* Ni2Si (space group P-62m, no. 189): BEEF-vdW average DOS within approximately ±0.2 eV of the Fermi level 0.393 states/eV per atom